DFT results

Q: What does r²SCAN give for a Ga atom (bonded to 4 O; 3.77 Å from the defect) at an O vacancy (charge +2; the missing O was bonded to 1 Ga and 3 Zn; nearest metals Ga at 2.0 Å, Zn at 2.1 Å, Zn at 2.7 Å, Zn at 2.8 Å and Ga at 3.4 Å) in amorphous indium gallium zinc oxide with an atomic ratio of In:Ga:Zn = 1:3:6 (remark: not checked against measurements; a learned potential made the glass; without the cell's charged background, about 0.2 eV higher per unit of positive charge; with the core hole its sign may differ)?
A: The Ga 1s XPS binding energy shift (initial-state approximation) referenced to the mean of all Ga sites in the defect-free film is 0.25 eV and the ΔEB(Ga 1s, initial state) with respect to the same site in the defect-free cell is 0.24 eV.

Q: What does r²SCAN give for a Ga atom (bonded to 4 O; 3.62 Å from the defect) at an O vacancy holding one H (charge +1; as H on metal; the missing O was bonded to 3 In and 1 Ga; nearest metals In at 2.3 Å, In at 2.4 Å, Ga at 2.4 Å, In at 2.5 Å and Ga at 2.8 Å) in amorphous In-Ga-Zn oxide (In:Ga:Zn = 2:3:1) (remark: not checked against measurements; a learned potential made the glass; without the cell's charged background, about 0.2 eV higher per unit of positive charge; with the core hole its sign may differ)?
A: The Ga 1s XPS binding energy shift (initial-state approximation) referenced to the mean of all Ga sites in the defect-free film is 0.52 eV and the ΔEB(Ga 1s, initial state) with respect to the same site in the defect-free cell is 0.13 eV.

Task: estimate the r²SCAN result for a Ga atom (bonded to 4 O; 2.30 Å from the defect) at an O vacancy holding two H (charge 0; as two H on metals; the missing O was bonded to 2 In and 1 Ga; nearest metals Ga at 1.9 Å, Ga at 2.7 Å, In at 2.9 Å, Ga at 3.2 Å and In at 3.3 Å) in amorphous oxide of In and Ga in the atomic ratio 1:2 (remark: not checked against measurements; a learned potential made the glass; with the core hole its sign may differ).
Answer: Ga 1s XPS binding energy shift (initial-state approximation) referenced to the mean of all Ga sites in the defect-free film -0.36 eV and ΔEB(Ga 1s, initial state) with respect to the same site in the defect-free cell 0.09 eV

Task: estimate the r²SCAN result for a Ga atom (bonded to 5 O; 2.58 Å from the defect) at an O vacancy holding two H (charge +2; as one H on metal and a hydroxyl; the missing O was bonded to 4 In; nearest metals In at 2.1 Å, In at 2.5 Å, In at 2.6 Å, In at 3.1 Å and In at 3.7 Å) in amorphous indium gallium zinc oxide with an atomic ratio of In:Ga:Zn = 3:1:1 (remark: not checked against measurements; a learned potential made the glass; without the cell's charged background, about 0.2 eV higher per unit of positive charge; with the core hole its sign may differ).
Answer: Ga 1s XPS binding energy shift (initial-state approximation) referenced to the mean of all Ga sites in the defect-free film 0.06 eV and ΔEB(Ga 1s, initial state) with respect to the same site in the defect-free cell -0.19 eV

Task: estimate the r²SCAN result for a Ga atom (neighbours O at 1.81, 1.82, 1.86 and 1.89 Å; nearest metal Zn at 2.92 Å; 2.44 Å from the defect) at interstitial H (charge +1; as a hydroxyl; nearest metals Ga at 2.4 Å, In at 2.7 Å, Ga at 3.0 Å, Zn at 3.1 Å and Ga at 3.4 Å) in amorphous indium gallium zinc oxide with an atomic ratio of In:Ga:Zn = 1:4:1 (remark: not checked against measurements; a learned potential made the glass; without the cell's charged background, about 0.2 eV higher per unit of positive charge; with the core hole its sign may differ).
Answer: Ga 1s XPS binding energy shift (initial-state approximation) referenced to the mean of all Ga sites in the defect-free film 0.04 eV and ΔEB(Ga 1s, initial state) with respect to the same site in the defect-free cell 0.57 eV

Task: estimate the r²SCAN result for a Ga atom (bonded to 4 O; 2.62 Å from the defect) at interstitial H (charge -1; as a hydroxyl; nearest metals Ga at 2.5 Å, Ga at 2.5 Å, Ga at 2.6 Å, Ga at 3.0 Å and Ga at 3.1 Å) in amorphous oxide of Ga and Zn in the atomic ratio 2:1 (remark: not checked against measurements; a learned potential made the glass; metals trap two of the electrons; includes a lasting rearrangement of the glass; without the cell's charged background, about 0.2 eV higher per unit of positive charge; with the core hole its sign may differ).
Answer: Ga 1s XPS binding energy shift (initial-state approximation) referenced to the mean of all Ga sites in the defect-free film -0.14 eV and ΔEB(Ga 1s, initial state) with respect to the same site in the defect-free cell 0.12 eV

Task: estimate the r²SCAN result for a Ga atom (neighbours O at 1.84, 1.89, 1.99, 2.02, 2.11 and 2.24 Å; nearest metal Ga at 2.90 Å; 2.59 Å from the defect) at interstitial H (charge +1; as a hydroxyl; nearest metals Ga at 2.6 Å, In at 2.7 Å, In at 2.8 Å, In at 2.8 Å and Ga at 3.1 Å) in amorphous In-Ga oxide (In:Ga = 2:1) (remark: not checked against measurements; a learned potential made the glass; without the cell's charged background, about 0.2 eV higher per unit of positive charge; with the core hole its sign may differ).
Answer: Ga 1s XPS binding energy shift (initial-state approximation) referenced to the mean of all Ga sites in the defect-free film 0.11 eV and ΔEB(Ga 1s, initial state) with respect to the same site in the defect-free cell 0.41 eV

Q: What does r²SCAN give for a Ga atom (bonded to 4 O; 3.00 Å from the defect) at interstitial H (charge -1; as H on metal; nearest metals Zn at 1.8 Å, In at 1.9 Å, Ga at 2.6 Å, Ga at 3.0 Å and In at 3.0 Å) in amorphous In-Ga-Zn oxide (In:Ga:Zn = 3:2:1) (remark: not checked against measurements; a learned potential made the glass; usually not the lowest form at this charge; without the cell's charged background, about 0.2 eV higher per unit of positive charge; with the core hole its sign may differ)?
A: The Ga 1s XPS binding energy shift (initial-state approximation) referenced to the mean of all Ga sites in the defect-free film is -0.38 eV and the ΔEB(Ga 1s, initial state) with respect to the same site in the defect-free cell is 0.08 eV.

Task: estimate the r²SCAN result for a Ga atom (bonded to 4 O; 3.82 Å from the defect) at an O vacancy holding one H (charge +1; as H on metal; the missing O was bonded to 2 In and 1 Ga; nearest metals Ga at 2.0 Å, In at 2.3 Å, In at 2.7 Å, Zn at 3.7 Å and Ga at 3.8 Å) in amorphous indium gallium zinc oxide with an atomic ratio of In:Ga:Zn = 10:1:1 (remark: not checked against measurements; a learned potential made the glass; without the cell's charged background, about 0.2 eV higher per unit of positive charge; with the core hole its sign may differ).
Answer: Ga 1s XPS binding energy shift (initial-state approximation) referenced to the mean of all Ga sites in the defect-free film 0.08 eV and ΔEB(Ga 1s, initial state) with respect to the same site in the defect-free cell 0.20 eV

Q: What does r²SCAN give for a Ga atom (bonded to 4 O; 3.49 Å from the defect) at interstitial H (charge -1; as H on metal; nearest metals Ga at 1.5 Å, Ga at 2.6 Å, Ga at 3.4 Å, Ga at 3.4 Å and Ga at 3.5 Å) in amorphous Ga₂O₃ (a-Ga₂O₃) (remark: not checked against measurements; a learned potential made the glass; usually not the lowest form at this charge; without the cell's charged background, about 0.2 eV higher per unit of positive charge; with the core hole its sign may differ)?
A: The Ga 1s XPS binding energy shift (initial-state approximation) referenced to the mean of all Ga sites in the defect-free film is -0.20 eV and the ΔEB(Ga 1s, initial state) with respect to the same site in the defect-free cell is 0.03 eV.

Task: estimate the r²SCAN result for a Ga atom (bonded to 4 O; 3.39 Å from the defect) at an O vacancy holding two H (charge 0; as two H on metals; the missing O was bonded to 3 Ga; nearest metals Ga at 1.9 Å, Ga at 2.0 Å, Ga at 2.1 Å, Ga at 3.7 Å and Ga at 3.9 Å) in amorphous oxide of In and Ga in the atomic ratio 1:5 (remark: not checked against measurements; a learned potential made the glass; with the core hole its sign may differ).
Answer: Ga 1s XPS binding energy shift (initial-state approximation) referenced to the mean of all Ga sites in the defect-free film -0.12 eV and ΔEB(Ga 1s, initial state) with respect to the same site in the defect-free cell -0.01 eV

Q: What does r²SCAN give for a Ga atom (bonded to 4 O; to 5 O without the defect; 3.24 Å from the defect) at an O vacancy (charge +2; the missing O was bonded to 3 Ga and 1 Zn; nearest metals Zn at 2.3 Å, Ga at 2.4 Å, Ga at 2.5 Å, Ga at 2.6 Å and Ga at 3.2 Å) in amorphous Ga-Zn oxide (Ga:Zn = 5:1) (remark: not checked against measurements; a learned potential made the glass; includes a lasting rearrangement of the glass; without the cell's charged background, about 0.2 eV higher per unit of positive charge; with the core hole its sign may differ)?
A: The Ga 1s XPS binding energy shift (initial-state approximation) referenced to the mean of all Ga sites in the defect-free film is 0.24 eV and the ΔEB(Ga 1s, initial state) with respect to the same site in the defect-free cell is 0.18 eV.

Q: What does r²SCAN give for a Ga atom (with a share of the trapped electrons; neighbours O at 1.84, 1.97 and 2.02 Å; nearest metal Zn at 2.58 Å; 1.48 Å from the defect) at an O vacancy with one H 2.3 Å away (charge -1; as H on metal; the missing O was bonded to 1 In and 2 Ga; the metals nearest to the vacant site are Ga at 1.5 Å, Zn at 1.6 Å, Zn at 2.3 Å, Ga at 2.5 Å and Ga at 3.0 Å) in amorphous InGaZnO₄ (a-InGaZnO₄) (remark: not checked against measurements; a learned potential made the glass; metals trap two of the electrons, and in HSE06 such forms are almost never as stable as charge +1; without the cell's charged background, about 0.2 eV higher per unit of positive charge; with the core hole its sign may differ)?
A: The Ga 1s XPS binding energy shift (initial-state approximation) referenced to the mean of all Ga sites in the defect-free film is -0.03 eV and the ΔEB(Ga 1s, initial state) with respect to the same site in the defect-free cell is -0.10 eV.

Q: What does r²SCAN give for a Ga atom (bonded to 4 O; 2.83 Å from the defect) at interstitial H (charge +1; as a hydroxyl; nearest metals Zn at 2.4 Å, Ga at 2.4 Å, Zn at 2.6 Å, In at 2.7 Å and Ga at 2.8 Å) in amorphous indium gallium zinc oxide with an atomic ratio of In:Ga:Zn = 1:1:4 (remark: not checked against measurements; a learned potential made the glass; includes a lasting rearrangement of the glass; without the cell's charged background, about 0.2 eV higher per unit of positive charge; with the core hole its sign may differ)?
A: The Ga 1s XPS binding energy shift (initial-state approximation) referenced to the mean of all Ga sites in the defect-free film is 0.16 eV and the ΔEB(Ga 1s, initial state) with respect to the same site in the defect-free cell is 0.29 eV.

Q: What does r²SCAN give for a Ga atom (bonded to 5 O; 2.79 Å from the defect) at interstitial H (charge -1; as H on metal; nearest metals Zn at 1.6 Å, In at 1.9 Å, Ga at 2.8 Å, In at 2.9 Å and Ga at 3.0 Å) in amorphous indium gallium zinc oxide with an atomic ratio of In:Ga:Zn = 4:1:1 (remark: not checked against measurements; a learned potential made the glass; usually not the lowest form at this charge; includes a lasting rearrangement of the glass; without the cell's charged background, about 0.2 eV higher per unit of positive charge; with the core hole its sign may differ)?
A: The Ga 1s XPS binding energy shift (initial-state approximation) referenced to the mean of all Ga sites in the defect-free film is -0.53 eV and the ΔEB(Ga 1s, initial state) with respect to the same site in the defect-free cell is -0.25 eV.

Task: estimate the r²SCAN result for a Ga atom (neighbours O at 1.81, 1.88, 2.14 and 2.14 Å; H at 1.65 Å; nearest metal Zn at 2.94 Å; 1.65 Å from the defect) at an O vacancy holding one H (charge +1; as H on metal; the missing O was bonded to 2 In, 1 Ga and 1 Zn; nearest metals Ga at 1.7 Å, In at 2.2 Å, In at 2.5 Å, Zn at 2.5 Å and Ga at 3.2 Å) in amorphous indium gallium zinc oxide with an atomic ratio of In:Ga:Zn = 2:1:3 (remark: not checked against measurements; a learned potential made the glass; without the cell's charged background, about 0.2 eV higher per unit of positive charge; with the core hole its sign may differ).
Answer: Ga 1s XPS binding energy shift (initial-state approximation) referenced to the mean of all Ga sites in the defect-free film 0.43 eV and ΔEB(Ga 1s, initial state) with respect to the same site in the defect-free cell 0.39 eV